{"compound": "OH-terminated amorphous HfO2 (6.7 OH nm⁻²)", "system": "H2O adsorbed on a full inhibitor layer of 1-octanethiol (bound by OctSH + OH* → C8H17S* + H2O; 4.2 per nm²), 1.19 nm² cell", "method": "transition-state theory on r2SCAN+rVV10", "remark": "this method missed its lab check on layers' densities and losses; one patch of a glass that a learned potential made", "Arrhenius E_des for intact molecular desorption at 250 °C [eV]": 1.04, "log10 of the attempt frequency for molecular desorption in s⁻¹ at 250 °C": 16.7, "log10 of the first-order rate constant for molecular desorption in s⁻¹ at 150 °C": 4.2, "log10 of the first-order rate constant for molecular desorption in s⁻¹ at 250 °C": 6.6, "log10 of the first-order rate constant for molecular desorption in s⁻¹ at 350 °C": 8.2, "log10 of the first-order rate constant for molecular desorption in s⁻¹ at 450 °C": 9.4}
{"compound": "bare W(110) surface", "system": "TaCl5 adsorbed on a full inhibitor layer of butanethiol (bound by BuSH → C4H9S* + ½ H2; 6.1 per nm²), less one molecule per cell,, 1.48 nm² cell", "method": "r2SCAN+rVV10", "remark": "it binds more strongly between the inhibitors; the adsorbed precursor is ionized, so this holds only at about one per cell; the reference layer relaxed to a lower form", "smallest separation between an Cl atom of the molecule and an H atom of an inhibitor [angstrom]": 2.84, "Δz of the precursor's Ta from the undisturbed layer's top heavy atom, positive above it [angstrom]": 1.8, "net Bader charge on the adsorbed molecule [e]": -0.46}
{"compound": "bare Cu(111) surface", "system": "reaction Ru(chd)(CO)3 → Ru(CO)3* + chd* (Ru(chd)(CO)3 = tricarbonyl(1,3-cyclohexadiene)ruthenium) at a full inhibitor layer of butanethiol (bound by BuSH → C4H9S* + ½ H2; 6.1 per nm²), 1.48 nm² cell, gas at 10 Pa", "method": "transition-state theory on rev-vdW-DF2//r2SCAN+rVV10", "remark": "not checked against measurements; a surface atom is drawn up, over an unknown barrier; from a constrained structure, not a true saddle; its electronic state is in doubt; the top may be a constrained point on the way into the layer; with estimated vibrations", "Arrhenius activation energy referenced to the adsorbed state at 250 °C [eV]": 3.53, "log k (base 10, k in s⁻¹) for the surface reaction from the adsorbed state at 250 °C": -21.5, "log10 of the reaction probability at 250 °C": -37.4}
{"compound": "amorphous SiO2 with 4.1 F per nm²", "system": "reaction F* + Hf(MeCp)2Me(OMe) → OMe* + Hf(MeCp)2MeF (Hf(MeCp)2Me(OMe) = methoxo(methyl)bis(methylcyclopentadienyl)hafnium), 1.45 nm² cell, gas at 10 Pa", "method": "transition-state theory on HSE06-D3(BJ)//r2SCAN+rVV10", "remark": "not checked against measurements; one patch of a glass that a learned potential made; the slab has a lower form", "log10 k in s⁻¹ for the product desorption step at 250 °C": 12.6}
{"compound": "clean TiN(100)", "system": "reaction [C2H6N]* + Ru(EtCp)(NC4H4) → EtCp* + [C2H6N]Ru(NC4H4) (Ru(EtCp)(NC4H4) = (ethylcyclopentadienyl)(pyrrolyl)ruthenium) at a full inhibitor layer of bis(dimethylamino)dimethylsilane (bound by SiMe2(NMe2)2 → SiC4H12N* + C2H6N*; 1.1 per nm²), 1.78 nm² cell", "method": "r2SCAN+rVV10", "remark": "not checked against measurements; from a constrained structure, not a true saddle; its electronic state is in doubt", "activation energy Ea referenced to the adsorbed state [eV]": 3.81}
{"compound": "disordered RuO2 layer on Ru(0001), with 3.8 OH per nm² (a model of ruthenium's native oxide), carrying the product of O-H* + Ru(tmm)(CO)3 → O-Ru(CO)3(tmm·H)*", "system": "reaction Ru(CO)3(tmm·H)* + H2 → RuH(CO)3(tmm·H)* + H* (with that H on an atom that held the fragment), 1.57 nm² cell", "method": "r2SCAN+rVV10", "remark": "one patch of a glass that a learned potential made; the reference surface relaxed to a lower form", "newly formed H-O bond length in the product [angstrom]": 0.97, "newly formed Ru-H bond length in the product [angstrom]": 1.64}
{"compound": "native oxide of molybdenum, modeled as amorphous MoO3 with 4.1 OH per nm²", "system": "HfCl4 adsorbed on a full inhibitor layer of ethanol (bound by EtOH + OH* → C2H5O* + H2O; 3.4 per nm²), less one molecule per cell,, 1.46 nm² cell, gas at 10 Pa", "method": "transition-state theory on ωB97M-V//r2SCAN+rVV10", "remark": "not checked against measurements; one patch of a glass that a learned potential made; with estimated vibrations", "log10 of the equilibrium fractional coverage by the intact molecule at 250 °C, ignoring reactions": -0.6}
{"compound": "Ru(0001) with O adatoms occupying 25% of the hcp hollow sites in a (2×2) array", "system": "reaction Hf(MeCp)2Me(OMe) → Hf(MeCp)2(OMe)* + Me* (Hf(MeCp)2Me(OMe) = methoxo(methyl)bis(methylcyclopentadienyl)hafnium), 1.01 nm² cell", "method": "RPBE//r2SCAN+rVV10", "remark": "not checked against measurements", "E(adsorbed products) − E(separated reactants), with the surface annealed [eV]": 0.42}
{"compound": "OH-terminated amorphous Al2O3 (7.2 OH nm⁻²)", "system": "(cyclopentadienyl)indium adsorbed on a full inhibitor layer of aniline (bound by aniline + OH* → C6H6N* + H2O; 4.5 per nm²), less one molecule per cell,, 1.11 nm² cell", "method": "HSE06-D3(BJ)//r2SCAN+rVV10", "remark": "not checked against measurements; one patch of a glass that a learned potential made; the slab has a lower form", "molecular ΔE_ads (negative for binding) [eV]": -0.49}